Computed values

formula, symmetry, system, theory, remark, result
TiAgAl2, I-4m2, "(100) surface, 5.8 Å film", HSE06, -, density of states N(E) averaged over approximately EF ± 0.2 eV 0.596 states/eV per atom
Cr5V3, No. 123, -, LDA, -, density of states N(E) averaged over approximately EF ± 0.2 eV 0.613 states/eV per atom
(110)-oriented InTi3 surface, No. 225, t_film = 9.3 Å, v2-sregTM, "doubtful: the cells may differ in a second way, such as a distortion that only some of them made, so their differences needn't come from the stated change", density of states N(E) averaged over approximately EF ± 0.2 eV 1.075 states/eV per atom; near-EF spin polarization 8.57 %; largest atomic spin magnetic moment 0.999 μ_B
IrTi, -, "film with its surfaces parallel to the (010) planes, approximately 8 Å in thickness, {110}-oriented in the parent tetragonal frame, platinum in place of the outermost iridium", MS-PBEl, -, density of states N(E) averaged over approximately EF ± 0.2 eV 1.173 states/eV per atom